{"compound": "K2TeSe2", "space_group": "Cmc21", "method": "r²SCAN, static, by perturbation theory", "powder-averaged static d [pm/V]": 459.62, "largest static d for like polarisations [pm/V]": 770.20}
{"compound": "PbTb₅Te₅", "space_group": "C2/m", "system": "(010) surface plane", "method": "r²SCAN+rVV10", "surface energy [J/m²]": 0.60}
{"compound": "monoclinic lanthanum tantalate", "space_group": "P2₁/c", "method": "Boltzmann equation in r²SCAN", "share of the lattice thermal conductivity that is tunnelling between modes at 300 K by the Boltzmann equation in r2SCAN [%]": 19.91, "ratio of the best direction's lattice thermal conductivity to the worst's at 300 K by the Boltzmann equation in r2SCAN": 2.40, "lattice thermal conductivity in r2SCAN at 300 K in the worst direction [W/(m K)]": 1.70, "mean width of the phonons, as a share of their frequency, at 300 K by the Boltzmann equation in r2SCAN [%]": 2.78, "mean lattice thermal conductivity at 300 K by the Boltzmann equation in r2SCAN [W/(m K)]": 2.79}
{"compound": "AgAlSi2As4", "space_group": "I-42m", "method": "r2SCAN", "density [g/cm³]": 4.57, "energy above competing phases [meV/atom]": 103, "cohesive energy [eV/atom]": 3.54}
{"compound": "BiSbTe₃", "space_group": "R3m", "system": "(11-20) surface plane", "method": "r²SCAN+rVV10", "surface energy [J/m²]": 0.47}
{"compound": "chalcopyrite copper gallium diselenide", "space_group": "I-42d", "experimental value": "density = 5.45 g/cm³ (chalcopyrite), cohesive energy = 3.456 eV per atom (mass spectrometry)", "method": "r2SCAN", "density [g/cm³]": 5.54, "energy above competing phases [meV/atom]": -42, "cohesive energy [eV/atom]": 3.52}
{"compound": "NaSiP₃", "space_group": "P-42₁m", "method": "HSE06", "calculated band gap [eV]": 1.57}
{"compound": "LiCaN", "space_group": "Pna2₁", "method": "r2SCAN", "net magnetic moment [μB per atom]": 0.00}